MgZn₂Hg₂Te₅ (Imm2)
functional: r²SCAN+rVV10
electron effective mass: 0.07 m_e

Rb₃At₂IBr₃Cl₃ (Cm)
functional: TASK
electron effective mass: 2.97 m_e

Ti₄Ni₄In₂BiSb (I4̄)
functional: GGA-PBEsol
remark: doubtful
electron effective mass: 0.72 m_e

Cu₂CrInO₄ (C2/m)
functional: r²SCAN
remark: not the ground state
electron effective mass: 0.59 m_e

GaAl₂As₂Sb (Cm)
functional: GGA-PBEsol
remark: doubtful
electron effective mass: 0.17 m_e

Na₃BiSe₄ (I4̄2m)
functional: GGA-PBEsol
electron effective mass: 0.37 m_e

ZnHfN₂ (I4̄2d)
functional: GGA-PBEsol
electron effective mass: 0.60 m_e

In3GaS4Te2 (P1)
functional: SCAN+rVV10
electron effective mass: 0.21 m_e